Computed values

crystalline SiGe (F-43m) containing 6.25 Ga_Ge impurities per hundred Ge sites (1.5×10²¹ cm⁻³), periodically doped ordered alloy, neutral impurities, r2SCAN cell parameters from before doping, excluding SOC by TASK on r2SCAN geometries (remark: the same calculation in HSE06 missed its lab check) => theoretical energy gap change of the dopant-free host with an equal number of holes in a homogeneous neutralizing background 0.035 eV, hole optical mass in the jellium-doped pure host at equal carrier density 0.322 m_0, unscreened plasma energy of the pristine host with as many holes and a uniform compensating background charge 2.50 eV
β-Ga2O3 (C2/m) with H on 2.78% of the O sites (1.6×10²¹ cm⁻³), periodic array of neutral dopants, site beside 3 Ga (1 of them tetrahedral), at the undoped r2SCAN lattice, site symmetry m, no spin-orbit coupling by TASK on r2SCAN geometries (remark: the same calculation in HSE06 missed its lab check; another form is close in energy, and other methods may prefer it) => theoretical Δ(EC − EV) of the pristine host with the same density n of jellium-compensated electrons -0.056 eV, increase in the absorption threshold energy on adding the same number of electrons to the undoped host in jellium 1.247 eV, optical effective mass m*_opt of the dopant-free host with as many extra electrons and a uniform neutralizing background 0.490 m_0, bare plasma frequency ωp of the dopant-free host with equally many electrons in jellium 2.11 eV
P-doped SiGe (F-43m, 8.7×10²⁰ cm⁻³, 3.7% of Ge sites substituted), periodically doped ordered alloy, neutral impurities, r2SCAN cell parameters from before doping, excluding SOC by TASK on r2SCAN geometries (remark: the same calculation in HSE06 missed its lab check) => theoretical Δ(EC − EV) of the pristine host with the same density n of jellium-compensated electrons -0.029 eV, optical effective mass m*_opt of the dopant-free host with as many extra electrons and a uniform neutralizing background 0.359 m_0, bare plasma frequency ωp of the dopant-free host with equally many electrons in jellium 1.82 eV
Nb-doped InGaZnO₄ (R3m, 25% of Zn sites substituted, 3.1×10²¹ cm⁻³), gallium and zinc occupying different crystal layers, neutral dopant superlattice, r2SCAN cell parameters of the undoped host, SOC excluded by LAK on r2SCAN geometries (remark: the same calculation in HSE06 missed its lab check) => theoretical Δ(EC − EV) of the pristine host with the same density n of jellium-compensated electrons 0.034 eV, increase in the absorption threshold energy on adding the same number of electrons to the undoped host in jellium 2.003 eV, optical effective mass m*_opt of the dopant-free host with as many extra electrons and a uniform neutralizing background 0.644 m_0, bare plasma frequency ωp of the dopant-free host with equally many electrons in jellium 2.56 eV